First-principles data

| Crystal | Space group | Case | Theory | Result |
|---|---|---|---|---|
| La3Pd4Zn4 | Immm | (011) slab, LaZn-terminated, with Pd beneath | r²SCAN | surface relaxation Δz of the outer Zn atoms (relative to the slab center, outward positive) -0.17 Å; surface relaxation Δz of the outer La atoms (relative to the slab center, outward positive) -0.07 Å |
| Bi2SnTe4 | R-3m | (10-17) slab, terminated by a half-occupied layer of Bi2SnTe2, with Te beneath | r2SCAN+rVV10 | surface relaxation Δz of the outer Te atoms (relative to the slab center, outward positive) 0.00 Å; surface relaxation Δz of the outer Bi atoms (relative to the slab center, outward positive) -0.34 Å; surface relaxation Δz of the outer Sn atoms (relative to the slab center, outward positive) -0.15 Å |
| Bi4Te5Se | C2/m | (100) slab, terminated by a half-occupied layer of TeSe, with Bi beneath | r2SCAN+rVV10 | surface relaxation Δz of the outer Se atoms (relative to the slab center, outward positive) -0.15 Å; surface relaxation Δz of the outer Te atoms (relative to the slab center, outward positive) -0.18 Å |
| AgBSe2 | P-1 | (01-1) slab, Se-terminated, with B and Ag beneath | r2SCAN+rVV10 | surface relaxation Δz of the outer Se atoms (relative to the slab center, outward positive) 0.02 Å |
| TiW | Pmmn | (010) surface, ending in TiW over TiW | r²SCAN | surface relaxation Δz of the outer W atoms (relative to the slab center, outward positive) -0.08 Å |
| Bi3O5 | C2/m | (110) slab, O-terminated, with Bi beneath | r²SCAN | surface relaxation Δz of the outer O atoms (relative to the slab center, outward positive) -0.14 Å |
| CsNaMoO4·2H2O | P212121 | (001) surface, ending in O over O and H | r²SCAN | surface relaxation Δz of the outer O atoms (relative to the slab center, outward positive) -0.21 Å |
| PbTiO3 (PTO) | P2_1/m | (100) slab, Pb-terminated, with O beneath | r²SCAN | surface relaxation Δz of the outer Pb atoms (relative to the slab center, outward positive) -0.18 Å |
| GdNbO4 | I41/a | (112) surface, ending in O over 2 O | r²SCAN | surface relaxation Δz of the outer O atoms (relative to the slab center, outward positive) -0.11 Å |
| MgIr3Si7 | R-3c | (10-11) slab, terminated by a half-occupied layer of IrSi, with Si, Si, IrSi and Mg beneath | r²SCAN | surface relaxation Δz of the outer Ir atoms (relative to the slab center, outward positive) -0.45 Å; surface relaxation Δz of the outer Si atoms (relative to the slab center, outward positive) -0.03 Å |
| HgGeSe | Pmn2_1 | (010) slab, Hg-terminated, with Ge beneath | r2SCAN+rVV10 | surface relaxation Δz of the outer Hg atoms (relative to the slab center, outward positive) -0.07 Å |
| Ag3TaTe4 | P-43m | (100) slab, terminated by a half-occupied layer of Ag, with 2 Te beneath | r2SCAN+rVV10 | surface relaxation Δz of the outer Ag atoms (relative to the slab center, outward positive) -0.29 Å |